Within r2SCAN meta-GGA, the (100) surface of SrIrGe3 in I4mm (ending in SrIrGe3 over SrIrGe3) is found to have a work function of 3.90 eV.
Ta_{i} diffusion in rutile SnO2 in #136 (net charge +5) was studied in r2SCAN meta-GGA (remark: r2SCAN's barrier changed by -0.42 eV from the smaller supercell to the larger, so it may not be converged in the cell's size; The lowest form's or the saddle's largest moves, in the smaller cell and then in HSE06, add up to over 0.8 Å, so HSE06's value is less sure), where its migration barrier (along [1 0 0]) equals 1.14 eV, its upper bound on the migration barrier (within the (0 0 1) plane) equals 1.39 eV and its upper bound on the migration barrier (in all three dimensions) equals 1.77 eV.
The point defect La_{Hf} in monoclinic HfO2 was studied in HSE06 hybrid DFT (remark: the host may rearrange around La_Hf(+2)), where its net spin moment (charge +2) equals 3 μB.
the Sc2TeS2(010) surface in #71 (Sc2TeS2 termination above Sc2TeS2) was studied in r2SCAN+rVV10, where its outer atoms move out from slab middle (Sc) equals -0.14 Å, its outer atoms move out from slab middle (Te) equals 0.56 Å and its outer atoms move out from slab middle (S) equals 0.04 Å.